Computed values

Cs4Hg4K3RbTe4 [P222] by HSE06 hybrid DFT => mixing energy relative to CsRbHgTe and CsKHgTe in the P4222 structure 3.783 meV/atom
Cs2Hg2KRbTe2 [P4_222] by revM06 (remark: doubtful: it includes the strain energy of another functional's geometry) => mixing energy relative to CsRbHgTe and CsKHgTe in the P4222 structure 7.198 meV/atom